We ran r2SCAN+U+V (U and V by linear response) on CsRb2VTe4 (Pnma) (element: V) and found that its largest atomic magnetic moment from r²SCAN+U+V is 0.00 μB.